DFT results

With r²SCAN, we obtain for ordered K₀.₅Na₀.₅Te [P6₃/mmc, no. 194] an ε∞ of 4.74. Experimentally, AgTaO3 (perovskite type) has a density of 9.244 g/cm³ (X-ray cell volume). With r²SCAN, we obtain for silver tantalate (AgTaO₃) [R3̄c, no. 167] a D_calc of 9.23 g/cm3, a decomposition energy ΔEd (compound minus competing phases) of -1 meV/atom and an atomisation energy per atom of 6.10 eV per atom.